DFT results

When tetragonal Ag1 Ge1 V1 in P4/nmm, #129 is calculated with SevenNet-l3i5 (machine-learned potential), the volume is 16.1 Å³/atom.

When trigonal As2 B2 Ga1 N1 in P3m1, #156 is calculated with hybrid DFT (HSE06) (remark: doubtful: it includes the strain energy of another functional's geometry), the formation energy is -0.26 eV/atom.

When trigonal Al1 Na1 Te2 in P-3m1, #164 is calculated with hybrid DFT (HSE06) (remark: doubtful: it includes the strain energy of another functional's geometry), the formation energy is -0.74 eV/atom.

We ran DFT (LDA) on tetragonal Ge2 Si3 Sn1 in I-4m2, #119 (-2.4% [001] uniaxial strain) and found that its energy relative to the unstrained cell is 3.773 meV/atom and its uniaxial stress, positive in tension is -2.087 GPa.